Computed values

| Crystal | Symmetry | Functional | Computed direct band gap [eV] |
|---|---|---|---|
| Ra7Ba25O32 | P-6m2 | HSE06 | 3.81 |
| RuTeSe | P213 | HSE06 | 1.34 |